Computed values

Sr3Co(CN)3 (P6_3/m) by r²SCAN shifted to the HSE06 gap -> refractive index for 589 nm light polarised normal to the c axis 3.40, refractive index for 589 nm light polarised parallel to the c-axis 2.44
Cu2Ge3O8 (C2/m) by r²SCAN+U -> enthalpy of formation -1.52 eV/atom